compound; system; method; remark; result
bare rhodium(111); "reaction BuSH → SBu* + H* (by S-H scission; BuSH = butanethiol), 0.99 nm² supercell"; r2SCAN+rVV10; r2SCAN+rVV10's magnetism here may be an artefact; "dTS(S–H) of the bond cleaved in the reaction 1.48 Å; lower bound on the imaginary frequency along the reaction coordinate at the transition state 98 1/cm; zero-point energy correction to the transition-state energy relative to the separated reactants -0.09 eV"
bare molybdenum(110); reaction BuSH → C4H9S* + H* (BuSH = butanethiol), 1.12 nm² supercell; r2SCAN+rVV10; -; "dTS(S–H) of the bond cleaved in the reaction 1.41 Å; lower bound on the imaginary frequency along the reaction coordinate at the transition state 69 1/cm"
bare tungsten(110); "reaction ethanedithiol → C2H5S2* + H* (by S-H scission; ethanedithiol = 1,2-ethanedithiol), 1.13 nm² supercell"; r2SCAN+rVV10; -; "dTS(S–H) of the bond cleaved in the reaction 1.52 Å; lower bound on the imaginary frequency along the reaction coordinate at the transition state 1023 1/cm"
clean TiN (100) facet; "reaction PhSH → SPh* + H* (by S-H scission, on the surface's metal atoms; PhSH = benzenethiol), 1.16 nm² supercell"; r2SCAN+rVV10; a structure isn't fully relaxed; "dTS(S–H) of the bond cleaved in the reaction 1.70 Å; lower bound on the imaginary frequency along the reaction coordinate at the transition state 980 1/cm; zero-point energy correction to the transition-state energy relative to the separated reactants -0.12 eV"